{"compound": "BaTiO3", "space_group": "I4cm, No. 108", "method": "r2SCAN meta-GGA", "formation energy from the elements [eV per atom]": -3.41, "lab value": "BaTiO3 (P4mm): formation enthalpy -1659.8 kJ/mol (298 K)"}
{"compound": "Bi2CdO4", "space_group": "C2/m, No. 12", "method": "r2SCAN+D4", "formation energy from the elements [eV per atom]": -1.31}
{"compound": "Hg2SbF7", "space_group": "C2/m, No. 12", "method": "r2SCAN+D4", "formation energy from the elements [eV per atom]": -2.09}
{"compound": "SrCaN", "space_group": "R3m", "method": "rev-vdW-DF2", "formation energy from the elements [eV per atom]": -0.77}
{"compound": "BeCN2", "space_group": "Cc, No. 9", "method": "r2SCAN+rVV10", "formation energy from the elements [eV per atom]": -0.62}
{"compound": "Ca2HfP2Br2", "space_group": "R-3m, No. 166", "method": "r2SCAN+rVV10", "formation energy from the elements [eV per atom]": -1.78}
{"compound": "SrPdAs2", "space_group": "Cmcm, No. 63", "method": "r2SCAN+rVV10", "formation energy from the elements [eV per atom]": -0.89}
{"compound": "Ti3CO", "space_group": "P3m1, No. 156", "method": "r2SCAN meta-GGA", "formation energy from the elements [eV per atom]": -1.53}
{"compound": "TlVTeO5", "space_group": "Cc, No. 9", "method": "r2SCAN+rVV10", "formation energy from the elements [eV per atom]": -1.73}
{"compound": "ZnC4O4", "space_group": "C2/m, No. 12", "method": "r2SCAN meta-GGA", "formation energy from the elements [eV per atom]": -0.70}
{"compound": "MoGaGe2", "space_group": "P4_2/mnm, No. 136", "method": "r2SCAN meta-GGA", "formation energy from the elements [eV per atom]": -0.02}
{"compound": "Rb3AuSn4", "space_group": "Imm2, No. 44", "method": "r2SCAN+rVV10", "formation energy from the elements [eV per atom]": -0.35}